- Ga2AlNAs2 (Cm): MACE-MPA-0 (machine-learned potential) volume 18.9 A^3/atom